{"formula": "SnF4(001)", "case": "reaction SnI* + F* + SiI4(g) → SnI2* + SiFI3(g) at a top Sn atom (originally bonded to 6 F), 1.65 nm² cell", "xc": "rev-vdW-DF2//r2SCAN+rVV10", "remark": "not checked against measurements; a state may be metastable", "reaction energy of ligand uptake [eV]": -0.01}
{"formula": "[Ni(C10H12N2O8)(OH)]³⁻ in aqueous solution", "case": "octahedral, triplet, ligand bound by 2 amine N and 3 carboxyl O; ligand, in any protonation state: ethylenediaminetetraacetate", "xc": "B3LYP-D4/C-PCM with no outer waters", "O–H distance for the bond involving the most positive hydrogen atom [Å]": 0.967, "zero-point vibrational energy [kJ mol⁻¹]": 653.3, "coordination number of the Ni center": 6}
{"formula": "α-cristobalite SiO2(101) surface with 4.9 single silanol groups/nm²", "case": "reaction O-H* + SiH3Me → O-SiH2Me* + H2 (first ligand exchange), in-plane supercell area of 1.63 nm²", "xc": "transition-state theory on rev-vdW-DF2//r2SCAN+rVV10", "remark": "r2SCAN+rVV10 missed its lab check on barriers", "log10 of the reaction rate per free site (s⁻¹) from the gas phase at 1 Torr and 100 °C": -15.6, "log10 of the reaction rate per free site (s⁻¹) from the gas phase at 1 Torr and 200 °C": -12.0, "log10 of the reaction rate per free site (s⁻¹) from the gas phase at 1 Torr and 300 °C": -9.6, "log10 of the reaction rate per free site (s⁻¹) from the gas phase at 1 Torr and 400 °C": -8.0, "log10 of the rate constant (s⁻¹) for reaction from the adsorbed state at 100 °C": -9.2, "log10 of the rate constant (s⁻¹) for reaction from the adsorbed state at 200 °C": -4.9}
{"formula": "a-InGaZnO (In:Ga:Zn = 2:3:1)", "case": "O atom (bonded to 3 In and 1 Ga; to 2 In and 1 Ga without the defect; 2.48 Å from the defect) at an O vacancy holding one H (charge -1; as H on metal; the missing O was bonded to 1 In, 2 Ga and 1 Zn; nearest metals Ga at 1.6 Å, Ga at 1.8 Å, Zn at 2.5 Å, In at 2.8 Å and Ga at 3.3 Å)", "xc": "DFT (r2SCAN)", "remark": "not checked against measurements; a learned potential made the glass; metals trap two of the electrons, and in HSE06 such forms are almost never as stable as charge +1; without the cell's charged background, about 0.2 eV higher per unit of positive charge; with the core hole its sign may differ", "O 1s binding energy shift in the initial-state approximation, relative to the O mean in the pristine film [eV]": -0.05, "initial-state contribution to the O 1s binding energy shift, referenced to the same atom with no defect present [eV]": -0.40}
{"formula": "uncovered (111) face of iridium", "case": "band of the torsion of CH3 bonded to N (mixed with the skeletal bend at Ti bonded to three Ir and three N; 5 modes per cell) at the reacting site after the step Ti(NMe2)4 → Ti(NMe2)3* + NMe2*, in-plane cell area of 1.0 nm²", "xc": "DFT (PBEsol)", "remark": "not checked against measurements; the product may have lower forms", "IR intensity per cell with the field normal to the surface [km/mol]": 7.3}
{"formula": "MFM capacitor at 0 V (ferroelectric: tetragonal P4mm PbZr0.5Ti0.5O3 (001), both electrodes: Cu (001))", "case": "16 cation planes thick, ending in (Zr,Ti)O2 below and PbO above, ordered alloy, fcc Cu strained to fit the film, single domain", "xc": "LDA on r2SCAN+rVV10 geometries", "remark": "not checked against measurements; an interface reacted; a band edge may be pinned at the Fermi level", "average electron barrier of the two contacts, poled up minus poled down [eV]": 0.47}
{"formula": "monoclinic HfO2", "sg": "P21/c", "case": "Sc on Hf's site next to interstitial Cu, charge +2, atom: O with 1 Cu at 1.82 Å, 2 Hf at 2.16 to 2.22 Å and 1 Sc at 2.23 Å, 1.8 Å from the defect", "xc": "r2SCAN ΔSCF", "remark": "such values missed their lab check; less sure, as charge may have moved towards the hole", "oxygen 1s core-electron binding energy minus its value at the same site in the defect-free lattice [eV]": 1.05, "O 1s core-level binding energy shift relative to the average over O sites in the perfect crystal [eV]": 0.81, "final-state relaxation contribution to the O 1s BE shift from the perfect-lattice value at the same site [eV]": -0.57}
{"formula": "zinc-blende boron phosphide", "case": "La_{B} defect, 1E20 defects/cm3, defect charge +1 e, 1 unpaired e⁻, La relaxed away from the ideal site, free-carrier scattering not included", "xc": "HSE06 (partly with r2SCAN force constants) + T-matrix and Boltzmann transport", "remark": "the same calculation in r2SCAN missed its lab check on dopants that give free carriers; leaves out scattering by the defect's spin or reorientation; rough, as its electronic state depends on the k-points", "avg. phonon-defect scattering rate (ΔIFC only, f = 1.5 THz) [ns⁻¹]": 0.51, "avg. phonon-defect scattering rate (ΔIFC only, f = 2 THz) [ns⁻¹]": 2.0, "avg. phonon-defect scattering rate (ΔIFC only, f = 3 THz) [ns⁻¹]": 31, "avg. phonon-defect scattering rate (ΔIFC only, f = 4 THz) [ns⁻¹]": 340, "avg. phonon-defect scattering rate (ΔIFC only, f = 6 THz) [ns⁻¹]": 150, "avg. phonon-defect scattering rate (ΔIFC only, f = 8 THz) [ns⁻¹]": 170}